Computed values

DFT-r2SCAN gives a tantalum atom occupying a hafnium lattice site neighboring a nitrogen atom occupying an oxygen lattice site in monoclinic HfO2 (O site surrounded by 4 Hf atoms averaging 2.20 Å away, m_tot(q = +1) = 1 μB, m_tot(q = 0) = 0 μB, q = +1 not in its ground-state configuration) (remark: one charge is never the lowest (negative U); the host also self-traps holes; from an extrapolated curve; such barriers missed their lab check, and real ones can be far lower) a classical h⁺ capture barrier (CCD curve crossing, q_initial = 0) of 0.06 eV and a Marcus-theory energy barrier to hole capture, initial charge 0 of 0.07 eV.